DFT results

Crystal	Symmetry	Case	Functional	Remark	Result
triclinic ZnGa$_2$SSe$_3$	P1	Hg dopant on a Zn site, 1 in 5	LDA	doubtful: it includes the strain energy of another functional's geometry	substitution energy 1.0 eV
tetragonal Mg$_4$Rh$_3$Cu	I4/mmm	(100) facet, 6.6 Å film	PBEsol	-	work function 4.4 eV
trigonal K$_3$ZrNb$_2$O$_9$	P$\bar{3}$m1	Sb dopant on a Nb site, 1 in 6	r2SCAN	-	substitution energy 4.8 eV
orthorhombic TiRuNiAl	Pmmm	Ir dopant on a Ru site, 1 in 8	r2SCAN+rVV10	-	density of states within about 0.4 eV of the Fermi level 0.664 states/eV per atom
Cd4Al6O12Te	I-43m	Pb substituting for Al, 1 in 12	N12-SX	-	calculated widest gap near the Fermi level 1.576 eV; calculated gap between filled and empty levels 1.012 eV; net spin moment of the cell 1 μB; largest spin moment on one atom 0.192 μB
trigonal Ca$_2$Cu$_3$	P$\bar{3}$m1	-	PBEsol	-	energy of formation -0.1 eV per atom
tetragonal Ta$_3$W$_2$Mo	P4/mmm	(110) facet, 9.1 Å film	MACE-MPA-0 (machine-learned potential)	-	surface energy 2.9 J/m²
orthorhombic Zn$_4$SnPbTe$_8$	Amm2	-	PET-OMAD-S (machine-learned potential)	-	energy of formation -0.2 eV per atom